According to EAM (force field), the Pt-Ag compound Pt2Ag3 (No. 139) (remark: without LO-TO splitting) has a highest-frequency Γ mode without LO–TO splitting of 183 cm-1.
According to PBEsol, Cd4ZnS4Te (R3m) (remark: without LO-TO splitting) has a highest-frequency Γ mode without LO–TO splitting of 311 cm-1.
At the PBEsol level, CuSn4 (P4/nbm) (remark: without LO-TO splitting) shows a highest-frequency Γ mode without LO–TO splitting of 147 cm-1.
At the PBEsol level, BaLaNO (No. 29) (remark: without LO-TO splitting) shows a highest-frequency Γ mode without LO–TO splitting of 511 cm-1.
At the EAM (force field) level, FeCoPt (Imm2) (remark: without LO-TO splitting) shows a highest-frequency Γ mode without LO–TO splitting of 255 cm-1.
According to PBEsol, CaHPZn (No. 186) (remark: without LO-TO splitting) has a highest-frequency Γ mode without LO–TO splitting of 1393 cm-1.
According to SevenNet-0+D3(BJ) (machine-learned potential), CuBiSeTe (R-3m) (remark: without LO-TO splitting) has a highest-frequency Γ mode without LO–TO splitting of 175 cm-1.
According to MACE-MPA-0+D3(BJ) (machine-learned potential), As4GaIn4Sb (No. 8) (remark: without LO-TO splitting) has a highest-frequency Γ mode without LO–TO splitting of 240 cm-1.
At the PET-OMat-S (machine-learned potential) level, hafnium zirconium tantalum silicide (HfZrTa2Si2) (No. 107) (remark: without LO-TO splitting) shows a highest-frequency Γ mode without LO–TO splitting of 347 cm-1.
At the Stillinger-Weber (force field) level, HgZn4Te5 (Imm2) (remark: without LO-TO splitting) shows a highest-frequency Γ mode without LO–TO splitting of 275 cm-1.
At the MACE-MPA-0 (machine-learned potential) level, tungsten molybdenum chromium carbide (WMoCrC3) (No. 156) (remark: without LO-TO splitting) shows a highest-frequency Γ mode without LO–TO splitting of 597 cm-1.
At the MACE-MPA-0 (machine-learned potential) level, the La-Sc-Ti-Ir compound LaScTiIr2 (No. 119) (remark: without LO-TO splitting) shows a highest-frequency Γ mode without LO–TO splitting of 267 cm-1.